Simulation summary

We ran LDA (VWN) on an ultrathin sheet of Sc$_2$SeTe$_2$ (R$\bar{3}$m) (2L) and found that its computed energy gap is 0.00 eV.